DFT results

Task: estimate the r²SCAN result for TiWMoCo (Imm2, orthorhombic).
Answer: volume 15 Å³/atom

Task: estimate the PET-MAD-S 1.6 (machine-learned potential) result for LiSeAsS (Pm, monoclinic).
Answer: formation energy -0.7 eV/atom